Relaxed structures from a DFT study of an O vacancy near the interface of amorphous Al2O3 on β-Ga2O3(-201)

They can include metastable forms and reference structures, such as a clean host or a free molecule. Learned potentials proposed many of the starting structures, and made any amorphous part.

A periodic cell (Al96Ga120O323, charge +1, net moment 1 μB), relaxed in HSE06:
539
Lattice="10.9108 10.5813 0 -10.2616 10.5813 0 0 0 25.3893" pbc="T T T"
Al 0.473 9.925 0.03
Al 0.796 20.506 0.026
Ga -4.608 8.678 0.127
Ga 5.979 8.67 0.097
Ga 3.68 6.646 0.22
Ga 4.01 17.228 0.235
Ga -0.706 2.242 0.35
Ga 1.692 4.225 0.441
Ga -2.424 10.722 0.424
Ga 8.163 10.715 0.42
Ga -0.382 12.822 0.362
Ga 2.018 14.803 0.46
O 3.378 4.846 0.817
O -5.129 6.935 0.779
O 5.453 6.934 0.762
O 3.705 15.426 0.826
O -2.972 9.074 1.032
O 7.615 9.062 1.01
O 0.992 2.656 1.069
O 0.408 5.505 1.066
O 4.774 9.948 1.097
O -5.815 9.951 1.107
O 1.311 13.239 1.089
O 0.731 16.089 1.07
O -2.184 6.124 1.163
O -0.663 11.04 1.176
O 9.925 11.037 1.166
O -6.372 12.486 1.244
O 4.216 12.481 1.241
O -4.051 14.594 1.161
O 6.534 14.588 1.163
O -1.863 16.709 1.167
O 2.619 7.685 1.288
O -0.09 8.487 1.315
O -8.734 10.419 1.318
O 1.853 10.419 1.32
O -3.605 12.014 1.261
O 6.987 12.006 1.258
O 2.942 18.267 1.293
O 0.234 19.067 1.312
O -1.773 3.376 1.404
O -1.443 13.964 1.413
Ga -4.127 5.879 2.021
Ga -3.808 16.465 2.013
Ga -5.92 14.339 2.086
Ga 4.671 14.334 2.087
Ga -1.89 8.022 2.186
Ga -7.366 9.273 2.167
Ga 3.223 9.272 2.158
Ga -8.184 12.177 2.232
Ga 2.405 12.175 2.236
Ga -1.569 18.601 2.18
Ga 1.045 7.188 2.251
Ga 1.368 17.767 2.254
Ga -5.192 11.373 2.423
Ga 5.395 11.369 2.418
Ga -1.205 4.943 2.475
Ga -2.989 13.479 2.482
Ga 7.598 13.475 2.481
Ga -0.882 15.525 2.483
Ga 0.262 10.104 2.63
Ga 0.585 20.685 2.625
O 4.936 5.314 3.114
O -3.466 7.361 3.145
O 7.116 7.362 3.139
O 5.264 15.89 3.12
O 2.758 3.212 3.153
O 3.087 13.79 3.157
O -0.688 6.712 3.26
O -6.945 10.965 3.3
O 3.644 10.962 3.298
O -4.755 13.105 3.337
O 5.834 13.101 3.334
O -0.365 17.294 3.263
O -2.916 4.633 3.357
O 2.077 6.027 3.429
O -6.293 8.182 3.418
O 4.292 8.183 3.415
O 1.487 8.828 3.412
O -1.328 9.45 3.448
O 9.254 9.45 3.44
O -2.593 15.216 3.362
O 2.403 16.607 3.431
O 1.81 19.411 3.413
O 0.622 1.076 3.477
O -4.127 10.252 3.509
O 6.46 10.251 3.505
O 0.95 11.656 3.484
O -0.063 3.923 3.563
O -1.933 12.345 3.6
O 8.654 12.343 3.599
O 0.263 14.506 3.572
Ga 3.786 6.495 3.957
Ga -4.595 8.533 4.013
Ga 5.989 8.533 4.011
Ga 4.112 17.074 3.958
Ga 1.658 4.356 4.068
Ga 1.986 14.936 4.071
Ga -0.576 2.262 4.15
Ga -2.465 10.682 4.157
Ga 8.12 10.681 4.155
Ga -0.251 12.843 4.152
Ga -0.826 6.88 5.133
Ga -0.502 17.461 5.135
Ga -3.022 4.766 5.208
Ga -7.064 11.099 5.159
Ga 3.52 11.1 5.156
Ga -4.879 13.226 5.197
Ga 5.705 13.228 5.194
Ga -2.697 15.347 5.211
Ga 1.384 8.952 5.252
Ga 1.709 19.534 5.253
O -1.317 5.205 5.721
O 0.854 7.276 5.738
O -7.516 9.43 5.748
O 3.07 9.431 5.747
O -5.364 11.539 5.714
O 5.22 11.54 5.711
O 7.401 13.662 5.746
O -0.994 15.788 5.727
O 1.178 17.859 5.742
O -3.184 13.662 5.751
O 1.501 4.483 5.933
O 3.674 6.601 5.864
O -4.718 8.704 5.896
O 5.868 8.704 5.895
O 1.824 15.067 5.936
O 3.998 17.183 5.865
O -0.71 2.387 5.997
O -4.169 5.956 5.955
O -1.97 8.051 5.955
O 0.213 10.162 5.992
O -2.571 10.837 5.997
O 8.014 10.837 5.995
O -8.193 12.29 5.975
O 2.392 12.292 5.975
O -0.386 12.971 5.999
O -6.028 14.417 5.954
O 4.556 14.418 5.952
O -3.844 16.537 5.959
O -1.645 18.632 5.958
O 0.538 20.743 5.994
Ga 4.855 5.383 6.947
Ga -6.484 8.351 6.939
Ga 4.101 8.352 6.939
Ga 5.18 15.965 6.943
Ga 0.505 1.136 6.988
Ga 2.682 3.252 6.976
Ga -0.295 4.144 6.986
Ga 1.902 6.233 6.956
Ga -3.53 7.49 6.957
Ga 7.055 7.49 6.958
Ga -1.352 9.589 6.987
Ga 9.234 9.59 6.987
Ga -4.328 10.484 6.973
Ga 6.255 10.485 6.968
Ga 0.828 11.717 6.987
Ga -2.154 12.611 7.015
Ga 8.431 12.611 7.012
Ga 3.004 13.836 6.975
Ga 0.028 14.726 6.989
Ga 2.226 16.814 6.957
O 2.523 7.786 7.946
O 0.917 2.906 7.996
O -1.86 3.58 8.004
O 3.106 5.029 7.99
O 0.346 5.665 7.996
O -5.309 7.13 7.975
O 5.277 7.131 7.978
O -3.128 9.234 7.99
O 7.456 9.234 7.988
O -5.873 9.897 7.971
O 4.713 9.899 7.97
O -0.948 11.365 8.006
O 9.637 11.364 8.005
O -3.719 12.032 8
O 6.865 12.033 7.997
O 1.24 13.49 7.998
O -1.534 14.161 8.011
O 3.428 15.611 7.99
O 0.67 16.247 8.002
O 2.848 18.367 7.951
O -2.5 6.428 8.218
O -0.316 8.526 8.223
O -8.72 10.649 8.225
O 1.864 10.649 8.222
O -6.538 12.775 8.215
O 4.045 12.778 8.213
O -4.369 14.906 8.222
O 6.217 14.908 8.215
O -2.179 17.011 8.227
O 0.006 19.109 8.23
Ga -3.01 4.767 8.8
Ga -0.808 6.852 8.79
Ga 1.381 8.963 8.769
Ga -7.021 11.09 8.76
Ga 3.561 11.093 8.754
Ga -4.858 13.23 8.791
Ga 5.726 13.235 8.783
Ga -2.686 15.348 8.807
Ga -0.485 17.434 8.793
Ga 1.706 19.545 8.77
Ga -5.412 7.257 9.84
Ga 5.169 7.258 9.842
Ga 7.344 9.369 9.845
Ga 0.79 3.047 9.853
Ga 2.984 5.154 9.859
Ga -3.237 9.367 9.851
Ga -1.068 11.496 9.86
Ga 9.515 11.5 9.859
Ga 1.109 13.634 9.855
Ga 3.303 15.74 9.857
O 0.301 1.363 10.407
O 2.49 3.474 10.405
O 4.673 5.594 10.438
O -3.727 7.692 10.421
O 6.855 7.697 10.43
O -1.551 9.816 10.414
O 9.028 9.819 10.419
O 0.624 11.951 10.408
O 2.807 14.063 10.409
O 4.991 16.177 10.433
O -0.368 4.241 10.633
O -6.576 8.439 10.623
O 3.998 8.441 10.613
O 1.252 9.094 10.629
O -4.396 10.572 10.616
O 6.188 10.571 10.623
O -7.139 11.218 10.622
O 3.44 11.228 10.617
O -2.221 12.694 10.644
O 8.36 12.705 10.628
O 5.612 13.364 10.649
O 1.579 19.67 10.633
O -3.114 4.902 10.668
O 1.831 6.338 10.669
O -0.917 6.994 10.657
O -4.963 13.356 10.657
O -0.046 14.823 10.651
O -2.786 15.48 10.679
O 2.153 16.921 10.68
O -0.597 17.576 10.664
Ga -1.923 3.668 11.649
Ga -5.943 9.988 11.618
Ga 4.62 9.994 11.604
Ga -8.912 10.866 11.618
Ga 1.668 10.871 11.619
Ga -3.783 12.111 11.644
Ga 6.795 12.134 11.628
Ga 0.256 5.771 11.679
Ga -2.698 6.64 11.706
Ga 2.448 7.878 11.657
Ga -0.505 8.742 11.66
Ga -6.73 12.996 11.66
Ga 3.848 13.006 11.66
Ga -1.6 14.239 11.661
Ga -4.564 15.117 11.711
Ga 6.017 15.127 11.706
Ga 0.58 16.352 11.691
Ga -2.373 17.219 11.707
Ga 2.785 18.459 11.658
Ga -0.181 19.324 11.656
O 0.11 10.3 12.62
O -8.284 12.396 12.629
O 2.299 12.403 12.633
O 0.433 20.876 12.623
O -4.27 6.082 12.699
O -2.067 8.187 12.656
O -7.72 9.616 12.659
O 2.86 9.623 12.657
O -5.534 11.76 12.712
O 5.045 11.772 12.709
O -3.334 13.893 12.743
O 7.245 13.903 12.73
O -6.139 14.548 12.659
O 4.442 14.555 12.663
O -3.939 16.662 12.709
O -1.751 18.777 12.664
O -0.882 2.595 12.833
O -1.471 5.429 12.769
O 0.679 7.549 12.783
O -4.912 8.925 12.841
O 5.641 8.924 12.825
O -2.75 11.04 12.846
O 7.834 11.072 12.827
O -1.147 16.023 12.792
O 0.988 18.127 12.79
O 1.29 4.688 12.854
O -0.559 13.177 12.853
O 1.609 15.278 12.88
O 3.453 6.855 12.956
O 3.778 17.441 12.966
Ga 7.325 9.397 13.321
Ga -1.05 11.491 13.348
Ga 9.538 11.499 13.339
Ga 0.816 3.009 13.38
Ga 2.959 5.156 13.45
Ga -3.225 9.361 13.412
Ga 1.14 13.591 13.395
Ga -5.429 7.282 13.466
Ga 5.15 7.276 13.459
Ga 3.284 15.743 13.464
Al -7.806 9.748 14.42
Al 2.767 9.753 14.42
Al -5.598 11.796 14.514
Al 4.972 11.822 14.507
Al -3.382 13.972 14.538
Al 7.2 13.996 14.523
Al -1.447 5.508 14.589
Al 0.556 7.655 14.594
Al -1.121 16.09 14.607
Al 0.864 18.236 14.59
O -6.155 10.162 14.94
O 4.423 10.179 14.927
O -3.974 12.352 15.002
O 6.599 12.378 14.991
O -2.048 3.891 15.071
O 0.187 5.988 15.113
O -8.979 10.834 15.14
O 1.605 10.843 15.143
O -1.729 14.484 15.093
O 2.459 18.834 15.148
O 0.73 2.911 15.209
O 2.155 8.258 15.155
O 7.213 9.538 15.181
O -1.178 11.574 15.187
O 9.399 11.567 15.178
O 1.055 13.51 15.228
O -4.596 15.128 15.218
O 5.984 15.136 15.221
O 0.504 16.583 15.154
O 2.875 5.048 15.259
O -2.569 6.687 15.32
O -5.248 7.387 15.313
O 5.351 7.394 15.31
O -3.324 9.5 15.255
O -6.742 12.896 15.349
O 3.19 15.639 15.277
O -0.603 8.766 15.401
O 3.838 12.911 15.37
O -2.229 17.293 15.369
O -0.305 19.334 15.431
Al -4.148 6.092 15.933
Al -3.833 16.661 15.937
Al -8.407 12.302 15.996
Al 2.168 12.302 16.012
Al 5.502 9.095 16.13
Al -2.961 11.257 16.112
Al 7.614 11.324 16.103
Al -6.208 14.48 16.1
Al 4.386 14.498 16.114
Al -0.94 2.754 16.199
Al 8.304 8.459 16.214
Al -5.023 9.062 16.163
Al -0.092 10.366 16.172
Al 10.503 10.38 16.177
Al -0.626 13.313 16.209
Al 1.367 5.175 16.441
Al -2.124 8.296 16.424
Al 1.689 15.742 16.458
Al 2.648 18.941 16.929
Al 2.326 8.331 16.959
O 5.949 10.72 17.031
O 0.093 1.39 17.123
O -4.63 10.707 17.052
O 0.426 11.969 17.127
O -2.297 12.84 17.05
O 8.294 12.854 17.051
O -0.091 4.182 17.178
O 3.944 9.061 17.246
O -1.869 10.211 17.236
O 8.68 10.209 17.194
O 0.231 14.766 17.202
O 1.503 6.8 17.339
O -3.833 8.079 17.337
O 6.799 8.102 17.306
O -6.65 9.053 17.258
O 2.666 4.198 17.429
O -3.655 5.255 17.399
O 1.034 9.476 17.449
O -3.382 15.807 17.413
O 1.812 17.406 17.387
O 1.381 20.087 17.441
O -7.66 11.637 17.541
O 2.918 11.626 17.549
O 2.998 14.812 17.46
O -1.274 7.195 17.707
O -5.177 14.059 17.665
O 5.426 14.099 17.674
Al -6.177 10.728 17.909
Al 4.409 10.736 17.912
Al -3.314 13.933 18.084
Al 7.303 13.994 18.084
Al -9.185 11.043 18.288
Al 1.39 11.019 18.292
Al -2.369 5.942 18.36
Al -2.078 16.427 18.366
Al 3.817 4.103 18.727
Al 0.332 7.412 18.691
Al 4.16 14.698 18.748
Al -2.452 11.098 18.827
Al 8.125 11.115 18.813
Al -0.358 4.104 18.91
Al -0.034 14.661 18.931
Al 0.973 17.923 18.925
O -2.111 4.251 18.967
O -1.799 14.775 18.996
Al -3.93 8.265 19.112
Al 6.655 8.271 19.087
O -3.636 12.463 19.167
O 6.963 12.488 19.158
O 0.127 5.739 19.556
O 2.129 7.903 19.616
O 0.518 16.286 19.608
O 4.192 5.55 19.655
O -3.09 6.797 19.726
O -5.627 8.345 19.723
O 4.954 8.325 19.686
O -3.016 9.619 19.713
O 7.58 9.618 19.688
O -5.898 11.018 19.661
O 4.707 11.013 19.657
O 4.542 16.13 19.699
O -2.703 17.405 19.683
O 2.514 18.47 19.709
O 0.467 2.865 19.854
O -0.264 8.575 19.925
O 9.492 11.239 19.869
O -1.102 11.258 19.892
O 0.805 13.441 19.872
O 0.101 19.125 19.894
O 1.503 10.749 19.957
O -9.079 10.757 19.954
O -6.777 13.512 20.003
O 3.827 13.51 20.01
Al 3.63 7.166 20.103
Al -6.884 7.163 20.166
Al -5.045 12.631 20.281
Al 5.558 12.633 20.284
Al 1.94 3.06 20.824
Al 1.254 9.093 20.841
Al -6.143 9.719 20.808
Al 4.432 9.695 20.782
Al 2.281 13.622 20.837
Al -0.059 1.279 20.904
Al -1.507 9.594 20.877
Al 9.08 9.588 20.856
Al 0.278 11.838 20.918
Al 1.589 19.735 20.891
O -4.45 14.278 20.967
O 6.158 14.274 20.986
Al 5.036 5.282 21.333
Al 0.338 5.81 21.306
Al -2.575 6.486 21.398
Al 5.394 15.852 21.378
Al 0.661 16.335 21.38
Al -2.247 17.069 21.381
O 1.675 4.648 21.669
O 2.013 15.2 21.707
O -1.331 5.22 21.834
O -6.449 6.846 21.84
O 4.109 6.852 21.785
O -7.647 9.431 21.781
O 2.938 9.413 21.758
O -1.023 15.788 21.836
O -1.921 8.021 21.928
O 0.028 10.226 21.922
O -1.579 18.599 21.906
O 0.353 20.801 21.903
O 1.564 1.817 21.958
O 6.426 6.236 22.025
O 0.922 7.308 22
O -4.856 12.036 21.975
O 5.746 12.029 21.973
O 1.904 12.383 21.969
O 1.237 17.859 22.019
O -4.143 6.223 22.093
O -5.021 9.308 22.093
O 5.571 9.299 22.057
O -1.094 2.19 22.232
O -0.758 12.774 22.247
O -2.427 10.534 22.329
O 8.165 10.522 22.31
Al 6.503 10.623 22.743
O 4.3 4.401 22.763
Al -5.068 7.637 22.846
Al 5.499 7.633 22.805
Al -4.084 10.641 22.76
Al -4.653 13.699 22.765
Al 5.95 13.681 22.775
O 4.639 14.963 22.785
Al -1.689 3.721 22.903
Al -1.376 14.288 22.915
Al 2.659 4.75 23.17
Al -0.985 11.212 23.225
Al 9.591 11.215 23.223
Al 3.001 15.311 23.202
O -3.383 3.675 23.5
O -3.072 14.263 23.494
Al -7.459 9.403 23.576
Al 3.118 9.398 23.551
Al 1.741 1.712 23.683
Al 0.992 7.361 23.732
Al -1.941 8.284 23.676
Al 2.07 12.283 23.693
Al -1.616 18.86 23.661
Al 1.323 17.932 23.75
O 6.936 7.946 23.963
O -3.647 7.961 23.999
O 2.063 3.401 24.146
O -7.201 11.109 24.108
O 3.389 11.097 24.103
O 2.215 6.128 24.209
O -0.706 7.028 24.238
O -6.294 8.16 24.199
O 4.29 8.154 24.169
O 2.395 13.967 24.173
O 2.547 16.701 24.222
O -0.383 17.607 24.24
O 1.541 8.94 24.26
O 1.868 19.519 24.261
O 0.243 1.011 24.352
O -0.83 4.137 24.408
O -1.157 9.716 24.407
O 9.433 9.71 24.391
O 0.569 11.594 24.367
O -4.987 12.985 24.409
O 5.613 12.967 24.413
O -0.512 14.725 24.408
O -4.38 10.491 24.509
O 6.205 10.471 24.493
O -1.993 12.243 24.684
O 8.595 12.228 24.674
Al -5.764 11.542 25.156
Al 4.825 11.526 25.153
Al -3.442 13.445 25.156
Al 7.154 13.439 25.16
Al -0.992 5.647 25.298
Al -0.672 16.228 25.304
